## zirconium tin telluride ZrSn₂Te₄ in Pbam
r2SCAN+rVV10 results
bulk modulus B: 19 GPa

## RhGeO₄ in Cmmm
r2SCAN results
bulk modulus B: 252 GPa

## Ba₃NTe in Cmcm
r2SCAN results
bulk modulus B: 20 GPa

## ScZrAgGa intermetallic in F-43m
r2SCAN results
bulk modulus B: 102 GPa